Simulation summary

formula  symmetry  method  ordinary refractive index at 589 nm  refractive index along the c axis at 589 nm
Li1 Mo3 O8 Y1  P3m1, no. 156  r2SCAN+U shifted to the HSE06 gap  2.48  2.25